Simulation summary

Pd3Ni5 (P2/m) by MEAM (force field) (remark: without LO-TO splitting) => highest phonon wavenumber at q = 0 (without LO–TO splitting) 268 cm-1
SnGe3Se4 (Pm) by HSE06 (remark: doubtful: it includes the strain energy of another functional's geometry) => ΔE vs. Cm order 0.486 meV/atom
tetragonal lead titanate (P4mm), -1.2% uniaxial strain along [100] by PBEsol => strain energy 0.598 meV/atom, tension-positive uniaxial stress -1.319 GPa
BaFeF4 (Cmc21) by PBEsol => net magnetization 0.67 Bohr magnetons per atom
ε-titanium hydride (I4/mmm) by PBE => mean density of states in a window of roughly ±0.2 eV centred on EF 0.375 states/eV per atom, isotropically averaged Drude plasma energy 3.192 eV, ħω_p,ab 3.122 eV, Drude ħω_p (c-axis component) 3.326 eV, bulk resistivity × MFP, directional mean 15.14 10⁻¹⁶ Ω m², ρ0λ within the basal plane 15.87 10⁻¹⁶ Ω m²
CsKSnCl6 (P42/mmc) by PBEsol => electron effective mass m* 0.49 m₀
thorium hexaboride (ThB6) (Pm-3m), +1.6% biaxial strain in the (001) plane, other dimensions held by MACE-MPA-0 (machine-learned potential) => strain energy 7.743 meV/atom, mean biaxial stress (tension positive) 7.518 GPa
vanadium disulfide (VS2) (P-3m1), +2.4% biaxial strain in the (0001) plane by LDA => lowest zone-center optical phonon frequency (negative if imaginary) 247.4 cm-1
NbW3Se8 (P-6m2) by r2SCAN => mean density of states in a window of roughly ±0.4 eV centred on EF 0.206 states/eV per atom
L11 PtCu (R-3m) by r2SCAN (remark: doubtful) => mean density of states in a window of roughly ±0.2 eV centred on EF 0.397 states/eV per atom
Cs2CuInCl6 (Fm-3m) by PBE (remark: doubtful) => mean density of states in a window of roughly ±0.2 eV centred on EF 0.088 states/eV per atom
NbMnSi2 (Pmn21) by PET-OMat-S (machine-learned potential) => V/N 13.6 Å³ per atom